Computed values

1. PbSbNO2 in Ima2: MACE-MPA-0+D3(BJ) (machine-learned potential) min. optical phonon freq. at Γ (imag. as negative) -75.12 cm-1